DFT results

compound; space group; system; functional; remark; heat of formation [eV/atom]
orthorhombic CrVO4; -; -; PBE; -; -2.21
CsRbZrF6; P-3m1; P-3m1 order with 0% unlike pairs; AM05; doubtful: it includes the strain energy of another functional's geometry; -3.34
Fe2IrNi3B6; No. 38; -; PBEsol; -; -0.32
Ag2ZnSnS4; No. 82; -; r2SCAN; -; -0.50
Ge3Si3N8; No. 146; -; PBEsol; doubtful: it includes the strain energy of another functional's geometry; -0.71
Ti2AuCu; No. 99; -; MACE-MPA-0 (machine-learned potential); -; -0.30
Cs2CuScBr6; No. 123; -; PET-OMAD-S (machine-learned potential); -; -1.55
CdSn3S4; P4mm; -; LDA; -; -0.32